Simulation summary

Q: What does GFN1-xTB (tight binding) give for Ga$_4$AlInN$_6$ (Cmmm) (+0.8% [001] uniaxial strain)?
A: The mean atomic volume is 11.4 Å³/atom.

Task: estimate the HSE result for YAlB$_2$O$_6$ (R-3).
Answer: mean atomic volume 9.7 Å³/atom

Task: estimate the r²SCAN result for InGa$_6$As$_7$ (R3m).
Answer: electron effective mass 0.04 m_e

Task: estimate the optB88-vdW result for TiCrP (P-62m) (+1.6% biaxial strain parallel to (0001)).
Answer: calculated electronic band gap 0.00 eV